Computed values

* bare cubic TaN(100), distorted, surface Ta atom (bonded to 5 N, and to F of the adsorbate; 0.6 Å below the adsorbate-free surface's top heavy atom; one of 3 alike) beside intact adsorbed WF6, coverage 0.65 per nm²: PBEsol ΔSCF on r²SCAN+rVV10 geometries (remark: its lab check passed, but had no case like this; the thin slab distorts; the surface is metastable, as it has a lower form; a lower magnetic state wasn't used; the slab is probably too thin, so it may be 0.4 eV off; its calibration, in a metal, may not carry over; a bond of the surface opens) Ta 4f7/2 binding energy (referenced to the Fermi level, calibrated to one measured line) 23.93 eV
* clean Ta(110), surface Ta atom (bonded to H and 10 Ta, and to Si of the adsorbate; level with the adsorbate-free surface's top heavy atom; one of 2 alike) beside the adsorbed product of the step SiH3* → SiH2* + H* (earlier: SiH4 dissociates at its bond to H), surface coverage 0.81 nm⁻²: PBEsol ΔSCF on r²SCAN+rVV10 geometries (remark: its lab check passed, but had no case like this; the product may have lower forms) Ta 4f7/2 binding energy (referenced to the Fermi level, calibrated to one measured line) 21.78 eV, E_B(Ta 4f7/2) − E_B(substrate Ta 4f7/2) 0.22 eV